Simulation summary

TaNbC2 [P-6m2], (11-20) surface plane, 7.4 Å film by DFT-PBE (remark: doubtful: it includes the strain energy of another functional's geometry) -> surface energy 2.3 J/m²
PbSiGe2 [R3m], (11-20) surface, 6.3 Å film by DFT (LDA) (remark: doubtful: it includes the strain energy of another functional's geometry) -> surface energy 0.6 J/m²
quartz-type germanium dioxide, (0001) surface plane, 7.7 Å film by PET-OMAD-S (machine-learned potential) -> surface energy 0.9 J/m²
Si2CGe [Cm], (010) surface plane, 8.6 Å film by DFT (LDA) (remark: doubtful: it includes the strain energy of another functional's geometry) -> surface energy 1.3 J/m²
LiInTe2 [P3m1], (11-20) surface, 4.5 Å film by DFT-PBEsol -> surface energy 0.2 J/m²
Pb2SSe [R-3m], (11-20) surface plane, 8.5 Å film by revPBE (remark: doubtful: it includes the strain energy of another functional's geometry) -> surface energy 0.2 J/m²
Mg2SnO4 (magnesium orthostannate) [Pbam], (100) surface plane, 7.8 Å film by DFT-r2SCAN -> surface energy 1.8 J/m²
GeSiCSn [P3m1], (11-20) surface plane, 5.6 Å film by SevenNet-0 (machine-learned potential) -> surface energy 0.7 J/m²